Simulation summary

HSE06-D3(BJ)//r²SCAN+rVV10 predicts that the reaction MgCp2 → Mg(C5H5)* + C5H5* (dissociative adsorption) on uncovered Ge(100)-p(2×2) with buckled surface dimers (A = 1.28 nm² per surface cell) (remark: not checked against measurements) has a pre-reaction adsorption energy, negative when bound of -1.07 eV, a ΔE_rxn from the separated reactants to the product of -1.25 eV and an energy change from the separated reactants to the product, at the best site located of -1.53 eV.
HSE06-D3(BJ)//r²SCAN+rVV10 with a CCSD(T) cluster correction predicts that the etch step (*O)3SiF + H2O(g) → (*O)2SiF(OH) + *OH (H2O breaking the Si-O back bond; biaxially strained by -2%) on α-cristobalite SiO2 cut along the (101) plane and hydroxylated to 4.9 Q³ Si–OH groups per nm² (simulation cell of 1.57 nm²) (remark: not checked against measurements) has an initial-state adsorption energy Ead (negative for binding) of -0.65 eV and a reaction energy ΔEr (product relative to isolated reactants) of 0.10 eV.